Calculated properties

HSE06 hybrid DFT run on zinc blende SiGe, F in an interstitial position, an ordered alloy, charge 0, spin 1/2, about Cs symmetry, nucleus: Si with 4 Ge at 2.38 to 2.40 Å, 5.51 Å from the atom with the most spin (remark: this charge is never the stable one) finished: net spin on the atom (in its Voronoi cell) = 0.024 electrons, net s spin on the atom (in its PAW sphere) = 0.004 electrons, net p spin on the atom (in its PAW sphere) = 0.008 electrons
PBEsol ΔSCF on r2SCAN+rVV10 geometries run on clean (10-10) surface of AlN, surface Al atom (bonded to 3 N, and to Br of the adsorbate; 0.1 Å below the adsorbate-free surface's top heavy atom) beside intact adsorbed HBr, 1.08 nm⁻² coverage (remark: its lab check passed, but had no case like this; its calibration, in a metal, may not carry over; at best metastable, as a reacted form is lower) finished: core-level Al 2p3/2 binding energy (from the vacuum level of the adsorbate-free surface, calibrated to one measured line) = 78.11 eV
HSE06 on r2SCAN+rVV10 geometries run on orthorhombic HfO2 (space group Pbca, antipolar), lattice-matched to the polar phase's (001) plane under 0% biaxial strain, in its own preferred orientation by energy (remark: not checked against measurements) finished: energy relative to the polar Pca21 film = -11.0 meV per formula unit
r2SCAN with half a core hole run on InGaZnO4 (amorphous), O atom (of a hydroxyl; neighbours Ga at 2.11 Å (which has 5 O), Zn at 2.11 Å (6 O), In at 2.19 Å (5 O); H at 0.969 Å; 0.97 Å from the defect) at interstitial H (charge +1; as a hydroxyl; nearest metals Ga at 2.6 Å, In at 2.6 Å, Zn at 2.6 Å, Zn at 2.9 Å and Ga at 3.2 Å) (remark: such values missed their lab check; a learned potential made the glass; includes a lasting rearrangement of the glass) finished: shift of the onset of the O K-edge absorption (relative to the same atom without the defect) = 1.97 eV, shift of the centroid of the O K-edge absorption (relative to the same atom without the defect) = 1.25 eV
ωB97M-V//ωB97X-D3(BJ) run on the gas-phase dissociation ZrCl2(OMe)2⁺ → ZrCl2(OMe) + OCH3⁺ (rearranged) (remark: not checked against measurements) finished: dissociation energy at 0 K = 2.07 eV
CCSD(T)//ωB97X-D3(BJ) run on gas-phase electron-impact dissociative ionization Ru(allyl) + e⁻ → allyl⁺ + Ru + 2e⁻ (remark: not checked against measurements; some of this molecule's thresholds have a large triples correction; an atom's spin-orbit lowering may be too small) finished: thermochemical threshold energy at 0 K = 10.91 eV
HSE06 + Boltzmann transport with a constant relaxation time run on Sr-Al-Sn compound Sr3Al2Sn2 (Immm), crystal structure from r²SCAN, cell edges a, b, c in order of increasing length (remark: the same calculation in r2SCAN missed its lab check on Hall coefficients for a constant mean free path; a component's sign depends on the scattering that is assumed; so anisotropic that a polycrystal's value can lie far from the mean) finished: ordinary weak-field Hall coefficient at 295 K (negative if electron-like) (field along a) = 1.90 ×10⁻¹⁰ m³/C, ordinary weak-field Hall coefficient at 295 K (negative if electron-like) (field along b) = 0.823 ×10⁻¹⁰ m³/C, ordinary weak-field Hall coefficient at 295 K (negative if electron-like) (field along c) = 5.08 ×10⁻¹⁰ m³/C, ordinary weak-field Hall coefficient at 295 K (negative if electron-like) (averaged over directions) = 2.60 ×10⁻¹⁰ m³/C
rev-vdW-DF2 run on elementary step CHCC* + * → CH* + C2* on Si-terminated NiSi2(111) (remark: not checked against measurements) finished: reaction energy (each species adsorbed separately) = 1.01 eV
CCSD(T)//ωB97X-D3(BJ) run on gas-phase dissociative electron attachment e⁻ + RhMeF → RhMe + F⁻ (remark: not checked against measurements; a ground state's spin is unsure) finished: thermochemical threshold energy at 0 K = 0.50 eV
r2SCAN+rVV10 run on TiN(111) terminated by a full O overlayer where the next N plane would sit, with one H per three O, reaction O-H* + MoO2Cl2 → O-MoO2Cl* + HCl, 0.93 nm² periodic slab model (remark: this method missed its lab check on barriers; crowded by its periodic images; the adsorbed molecule is an ion; the path was followed in a higher electronic state) finished: activation barrier (from the adsorbed state) = 0.90 eV
transition-state theory on HSE06-D3(BJ)//r2SCAN+rVV10 (no better than guessing on published processes) run on Cu with native oxide, represented by Cu2O(100) bearing 5.6 bridging OH/nm², compared to a-SiO2 bearing 4.1 OH/nm², initial uptake of MoCl5 after the inhibitor acetic acid (100 Pa; a full layer wherever it stays), p_precursor = 10 Pa (remark: r2SCAN+rVV10 missed its lab check on sticking probabilities; first steps on ideal surfaces, not a film's selectivity; one patch of a glass that a learned potential made; the limits are for a further step that takes 1 s or no time; the slab has a lower form; this approach missed its lab check on selectivity; uptake on oxidised Cu is rough) finished: lower limit of log10 of the uptake rate on oxidised Cu over that on SiO2 (250 °C) = 3.9, upper limit of log10 of the uptake rate on oxidised Cu over that on SiO2 (250 °C) = 13.2
HISS run on substitutional C on the O site plus added H near the a-SiO2/a-InGaZnO4 heterointerface (interface model 2), 1.7 angstroms inside the SiO2 (amorphous) from interface 1 (remark: one site in one model; the same calculation in HSE06 missed its lab check) finished: transition level above valence band of amorphous InGaZnO4 (+1/0) = 3.23 eV
r2SCAN on r2SCAN+rVV10 geometries run on isolated slab with 8 metal-atom layers built from bulk ferroelectric Pca21 ZrO2 in the (011) orientation, P ∥ c, Cl⁻(ads) on the P+ face and H⁺(ads) on the P− face, 1 of each per 38 Å² cell (remark: not checked against measurements; rough, as the bare film leaves this phase) finished: energy change from the bare film (per pair of charges put on the faces, taking up HCl, negative if favorable) = -1.208 eV
r2SCAN-D4/SMD//B3LYP-D4 run on the aqueous cleavage of the Si-C bond of Si(OSiH3)(OH)2-CH3 (a cluster model of a low-k organosilicate) by acid hydrolysis with H3O⁺, 3 further explicit waters, etchant at 1 mol/L, dissociative path (remark: this method missed its lab check; probably too high, as the hydronium must stay beside the bond) finished: Gibbs energy of the reactant complex relative to the separated reactants (25 °C) = 24.2 kJ/mol, Gibbs energy of the first transition state relative to the separated reactants (Si-C breaks and H transfer, 25 °C) = 160.3 kJ/mol, Gibbs energy of the intermediate relative to the separated reactants (with the bond broken and nothing in its place, 25 °C) = 144.6 kJ/mol, Gibbs energy of the product complex relative to the separated reactants (25 °C) = -53.1 kJ/mol
HISS + transition-state theory with r2SCAN prefactors run on interstitial hydrogen in amorphous indium gallium zinc oxide (In:Ga:Zn = 1:2:1), 171-atom supercell, sample 7 (remark: a learned potential made the glass; the activation energy is too high, to judge by measurements) finished: activation energy of the defect's diffusivity (charge +1, 100 to 400 °C) = 1.13 eV, log10 of the diffusivity's Arrhenius prefactor in cm²/s (charge +1, 100 to 400 °C) = -1.5
transition-state theory on ωB97M-V//r2SCAN+rVV10 run on amorphous SiO2 surface with an F coverage of 4.1 nm⁻², etch step (*O)2SiF2 + Cl(g) → (*O)SiClF2 + *O• (Cl• breaking the Si-O back bond, from the Si side; once the site has reacted with 1 HF), site with one Si atom initially bonded to two F (1.56, 1.57 Å) and two O (1.60, 1.60 Å), 1.45 nm² surface cell (remark: r2SCAN+rVV10 missed its lab check on barriers; one patch of a glass that a learned potential made; one site of one small amorphous model; semilocal DFT tends to lower or remove radicals' barriers; the surface is metastable, as it has a lower form; without the halogen atom's spin-orbit coupling) finished: log10 of the rate of crossing the barrier in s⁻¹ (from the gas at 1 Torr, per free site, 25 °C) = -16.9, log10 of the rate of crossing the barrier in s⁻¹ (from the gas at 1 Torr, per free site, 250 °C) = -8.1, log10 of the rate of crossing the barrier in s⁻¹ (from the gas at 1 Torr, per free site, 600 °C) = -3.3
rev-vdW-DF2 on r2SCAN+rVV10 geometries run on Re adatom on free-standing DV-graphene (remark: the same calculation in r2SCAN+rVV10 missed its lab check; a second code binds it more weakly) finished: binding energy (at its deepest site, against the free atom, positive if bound) = 8.02 eV, energy relative to the free atom (at the transition state for passing through) = -6.39 eV
r2SCAN with a full core hole run on amorphous Ga2O3, O atom (neighbours Ga at 1.83 Å (which has 4 O), Ga at 1.90 Å (5 O), Ga at 1.99 Å (5 O)), defect-free, quenched sample 2, 1 eV broadening, energy scale calibrated to ZnO's measured peak (remark: such values missed their lab check; a learned potential made the glass) finished: onset of the O K-edge absorption (where the cross-section reaches 0.25 Mb) = 532.65 eV, centroid of the O K-edge absorption (over 528 to 548 eV) = 538.94 eV, peak energy of the O K-edge absorption (1st of 2 peaks) = 534.3 eV, peak energy of the O K-edge absorption (2nd of 2 peaks) = 540.0 eV
ωB97X-D3(BJ) run on gaseous SiF3(acac)⁻, doublet, anion of: (acetylacetonato)trifluorosilane finished: smallest F-Si-O angle = 86 degrees, largest F-Si-O angle = 176 degrees, O-Si-O angle = 95 degrees
r2SCAN+rVV10 run on one Pt atom on a perfect, vacancy-free 1T-TiS2 ML sheet (freestanding), at its final position after adsorption (remark: this method missed its lab check) finished: distance from the sheet's mid-plane = 1.91 Å
r2SCAN+rVV10 run on Ge(100)-(2×1), with one OH and one H on each dimer, and every OH on the same side of the row, band of the torsion of OH bonded to Ge (the lower in wavenumber of 2 such; one mode per cell) at the reacting site after the step O-H* + SiMe3(NMe2) → O-SiMe3* + HNMe2, 1.3 nm² cell (remark: the product may have lower forms) finished: harmonic wavenumber = 396 cm-1, harmonic wavenumber with D in place of H = 292 cm-1
PBEsol on HSE06 geometries run on ZB GaAs, defect pair of a Ga vacancy defect and H in an interstitial position, charge -1, spin 1/2, about Cs symmetry, nucleus: As with 4 Ga at 2.45 to 2.47 Å, 4.14 Å from the atom with the most spin, mean of 2 alike (remark: probably depends on the cell's size; the isotropic part lacks core polarization; in a test radical the isotropic part was over 25% off the all-electron value) finished: isotropic ⁷⁵As hyperfine coupling a = 6.79 MHz, axial ⁷⁵As hyperfine coupling b (A∥ = a + 2b) = 9.51 MHz
r2SCAN meta-GGA run on t-HfO2:Ca (P42/nmc) with 9.38% Ca on the cation sublattice and 4.69% charge-compensating V_O on the O sublattice, fully relaxed Hf29Ca3O61 supercell, one special quasi-random structure (remark: the same calculation in r2SCAN+rVV10 missed its lab check; the tetragonal cell is distorted, and is tetragonal only on average; the cell is held, and may deform if free; nearer to cubic than to tetragonal) finished: mean static permittivity (at fixed strain) = 24.2, lowest principal static permittivity (at fixed strain) = 20.7, middle principal static permittivity (at fixed strain) = 24.7, highest principal static permittivity (at fixed strain) = 27.0
ωB97X-D3(BJ) run on gaseous SiHMe2Cl⁺, doublet, cation of: chlorodimethylsilane finished: Hirshfeld charge on the Si atom = 0.52 e, Hirshfeld charge on the lone H on the central Si = 0.00 e, least positive Hirshfeld charge on one methyl ligand = 0.10 e, most positive Hirshfeld charge on one methyl ligand = 0.34 e, Hirshfeld charge on the Cl atom = 0.05 e, Hirshfeld spin population on the Si atom = 0.18